DFT results

When the band of the antisymmetric Si-O stretch of O bonded to two Si (one mode per cell) at the reacting site before the step O-SiMe3* + BCl3 → O-BCl2* + SiMe3Cl (earlier: SiMe3(NMe2) binds at O-H and loses NMe2 as HNMe2) on α-cristobalite SiO₂(101) slab bearing 4.9 single silanols (≡Si-OH) per square nanometer of surface (cell area 1.6 nm²) is calculated with r²SCAN+rVV10 (remark: such values missed their lab check in r2SCAN+rVV10), the ω_harm is 1086 cm^-1 and the harmonic frequency with H replaced by D is 1086 cm^-1.